## β-Ga2O3 (C2/m) with 8.33% Ta occupancy of the Ga sublattice (N_Ta = 3.2×10²¹ cm⁻³), periodic array of neutral dopants, site beside 6 O, at the undoped r2SCAN lattice, no spin-orbit coupling
HSE06 on r2SCAN geometries results
remark: not checked against measurements; dopant states pin the Fermi level, so the carrier count is an estimate
mean energy of the lowest majority-spin Ta d level in the conduction band (above the valence band edge): 5.78 eV
bottom of the lowest majority-spin Ta d level in the conduction band (above the valence band edge): 5.56 eV
top of the lowest majority-spin Ta d level in the conduction band (above the valence band edge): 5.90 eV
filling of the lowest majority-spin Ta d level in the conduction band: 33 %
share on Ta of the lowest majority-spin Ta d level in the conduction band: 74 %